{"compound": "In₃P₂Sb", "space_group": "Imm2, #44", "method": "GGA-PBEsol", "lattice constant a [Å]": 4.290, "lattice constant b [Å]": 12.88, "lattice constant c [Å]": 6.073, "density [g/cm³]": 5.226, "mean distance to the nearest neighbour [Å]": 2.583, "shortest distance between two atoms [Å]": 2.546}